With PBEsol, we obtain for BaTiO3 (space group P3m1) a hole effective mass (harmonic mean over directions) of 3.638 m0.
With HISS, we obtain for rhombohedral Sr2AsF (space group R-3m) (remark: without LO-TO splitting) a highest Γ-point phonon frequency of 195 cm^-1.
Calculations on rhombohedral cadmium metastannate (space group R-3c) (+1% biaxial strain in the (0001) plane) with r²SCAN yield an average volume per atom of 12.5 Å3/atom.
With r²SCAN, we obtain for Bi4SiSe8 (space group F-43m) a theoretical density of 6.203 g/cc, a mean nearest-neighbor separation of 2.611 Å, an a of 11.70 Å and an average of the 9 shortest interatomic distances from the Bi site of 3.293 Å.